[B2GP-PLYP-D3(BJ)//ωB97X-D3(BJ)] gaseous Rh(NH2), name: amidorhodium (remark: the singlet is spin-contaminated, so the true gap is probably about twice this): singlet–triplet electronic energy gap (E_S − E_T) = 0.22 eV
[r2SCAN-D4//ωB97X-D3(BJ)] gaseous TaBr4⁻, triplet, anion of: tantalum tetrabromide (remark: the singlet is spin-contaminated, so the true gap is probably about twice this): singlet–triplet electronic energy gap (E_S − E_T) = 0.33 eV